First-principles data

Calculations on Ca4Zn2As2BiSb in Cm with DFT-r2SCAN yield a mean atomic volume of 27 Å³/atom.
With MACE-MPA-0 (machine-learned potential), we obtain for Mn2Au3 in I4/mmm (remark: without LO-TO splitting) an ω_max(Γ) of 172 1/cm.